1. PdAuAl (space group P-1): DFT (r2SCAN) magnitude of the Al quadrupole coupling constant 6.32 MHz, highest ν$_{NQR}$(Al) 1.70 MHz
2. BaLaScO$_{4}$ (space group I4mm): DFT (r2SCAN) magnitude of the La quadrupole coupling constant 71.2 MHz, highest ν$_{NQR}$(La) 15.3 MHz, Sc-site V$_{zz}$ 4.02 ×10²¹ V/m², quadrupole asymmetry parameter for scandium 0.00, magnitude of the Sc quadrupole coupling constant 21.4 MHz, highest ν$_{NQR}$(Sc) 4.58 MHz
3. SrNi2RuGa4 (space group R-3m): DFT (r2SCAN) magnitude of the Ni quadrupole coupling constant 1.80 MHz, highest ν$_{NQR}$(Ni) 0.902 MHz, Ru-site V$_{zz}$ -1.92 ×10²¹ V/m², quadrupole asymmetry parameter for ruthenium 0.00, magnitude of the Ru quadrupole coupling constant 21.3 MHz, highest ν$_{NQR}$(Ru) 6.39 MHz
4. La$_{2}$ScNi$_{3}$Ge$_{4}$ (space group P$\bar{4}$m2): DFT (r2SCAN) magnitude of the Sc quadrupole coupling constant 2.95 MHz, highest ν$_{NQR}$(Sc) 0.632 MHz
5. Ca2CrNi3P4 (space group P-4m2): DFT (r2SCAN) magnitude of the Cr quadrupole coupling constant 4.93 MHz, highest ν$_{NQR}$(Cr) 2.46 MHz
6. ThTe$_{2}$Cl$_{2}$ (space group C2/m): r²SCAN+rVV10 magnitude of the Cl quadrupole coupling constant 8.85 MHz, highest ν$_{NQR}$(Cl) 4.87 MHz
7. Ti$_{5}$Nb$_{2}$Mo$_{2}$ (space group C2/m): DFT (r2SCAN) magnitude of the Mo quadrupole coupling constant 1.49 MHz, highest ν$_{NQR}$(Mo) 0.433 MHz
8. Na3TaSeS3 (space group R3m): r²SCAN+rVV10 magnitude of the Ta quadrupole coupling constant 238 MHz, highest ν$_{NQR}$(Ta) 51.1 MHz, Se-site V$_{zz}$ 0.48 ×10²¹ V/m², quadrupole asymmetry parameter for selenium 0.00, S-site V$_{zz}$ -0.66 ×10²¹ V/m², quadrupole asymmetry parameter for sulfur 0.37